Calculated properties

Task: estimate the PET-OMAD-S (machine-learned potential) result for a free-standing 2D crystal of Sn8Te3SSe4 (remark: doubtful: the cell and its end members may not have kept one structure).
Answer: E_mix (reference: Sn2SSe and Sn2TeSe sheets of the same type) -0.008 meV/atom